1. theta-aluminum oxide, $\mathrm{V_{Al}}$, charge -2, spin 1/2, on the Al site with 4 O at a mean 1.77 Å, about Cs symmetry, nucleus: Al with 4 O at 1.73 to 1.77 Å, 3.18 Å from the atom with the most spin: DD-PBE0 on HSE06 geometries quadrupole coupling eQVzz/h of ²⁷Al -5.67 MHz, net spin on the atom (in its Voronoi cell) -0.001 electrons
2. wurtzite AlN (P63mc), N on Al's site, charge -2, spin 1, about Cs symmetry, nucleus: Al with 4 N at 1.88 to 1.89 Å, 4.47 Å from the atom with the most spin, mean of 2 alike: HSE06 quadrupole coupling eQVzz/h of ²⁷Al -0.80 MHz, field-gradient asymmetry η 0.75, net spin on the atom (in its Voronoi cell) 0.002 electrons, net p spin on the atom (in its PAW sphere) 0.001 electrons